Computed values

Crystal, Space group, System, Theory, Remark, Isotropic ⁹¹Zr HFCC [MHz]
ordered Hf0.5Zr0.5O2, "Pc, monoclinic", "La_Hf–Vac_O pair, polar orthorhombic phase, Hf and Zr in alternate (001) planes, charge 0, spin 1/2, on the O site with 2 Hf and 1 Zr at a mean 2.11 Å, about C1 symmetry, nucleus: Zr with 6 O at 2.04 to 2.23 Å, with the most spin", DD-PBE0 on HSE06 geometries, the isotropic part is numerically unsure by about 3 MHz; the isotropic part lacks core polarization, -90.5
monoclinic zirconium dioxide, "P21/c, monoclinic", "F_O–F_i pair, charge -1, spin 1/2, on the O site with 3 Zr at a mean 2.09 Å, about C1 symmetry, nucleus: Zr with 6 O at 2.03 to 2.30 Å and 1 F at 2.34 Å, 3.42 Å from the atom with the most spin", DD-PBE0 on HSE06 geometries, "hardly checked against measurements for such a metal; much of the isotropic part may be the PAW potential's error; the isotropic part is numerically unsure by about 3 MHz; the orbital term is left out, and may be large; the isotropic part lacks core polarization", 7.22